Formula & Symmetry & System & Method & Remark & Cell spin magnetic moment [Bohr magnetons] & Maximum local spin moment [Bohr magnetons] \\
\hline
ordered CdS$_{0.25}$Te$_{0.75}$ & #25 & Sb$_\text{Cd}$ defect (next to 4 Te), 1 out of 16 & r2SCAN & doubtful: the moment doesn't fit the electron count, so bands are partly filled on this k-mesh & 0.750 & 0.282 \\
silver vanadium oxide (AgVO$_{3}$) & #1 & Hg$_\text{Ag}$ defect (site 2 of 4), 1 out of 8 & GAM & - & 0.999 & 0.270 \\